First-principles data

r2SCAN+U gives orthorhombic CoZr2O5 (space group Cmcm, #63) a K0 of 162 GPa.
r2SCAN predicts that Ho3AlN (space group Pm-3m) has a K0 of 100 GPa.
r2SCAN gives monoclinic Ba8FeNb7O28 (space group Cm, #8) a K0 of 48 GPa.
r2SCAN+rVV10 predicts that monoclinic CaGe(PO4)2 (space group C2/c, #15) has a K0 of 97 GPa.
r2SCAN gives tetragonal Mg4Cd2N (space group I41/amd, #141) a K0 of 64 GPa.
r2SCAN gives La3AgSiS7 (space group P63) a K0 of 67 GPa.
r2SCAN+rVV10 predicts that monoclinic AgS2O6F2 (space group P21/c, #14) has a K0 of 22 GPa.
r2SCAN predicts that cubic CoNi7 (space group Fm-3m, #225) has a K0 of 217 GPa.
r2SCAN gives cubic Mg3TiNi2 (space group Fd-3m, #227) a K0 of 86 GPa.
r2SCAN+rVV10 predicts that tetragonal Mg5Hf3 (space group P4/mmm, #123) has a K0 of 55 GPa.
r2SCAN predicts that Sr2IrAl (space group Amm2) has a K0 of 37 GPa.
r2SCAN+rVV10 gives rhombohedral Li6TlPb (space group R-3m, #166) a K0 of 27 GPa.
r2SCAN+U+rVV10 gives tetragonal Fe2WO6 (space group P42/mnm, #136) a K0 of 219 GPa.
r2SCAN gives TaV3C (space group C2/m) a K0 of 221 GPa.
r2SCAN+rVV10 gives cubic Ta3Sn (space group Pm-3n, #223) a K0 of 195 GPa.
PBEsol gives orthorhombic CaMgSi (space group Pnma, #62) a K0 of 53 GPa.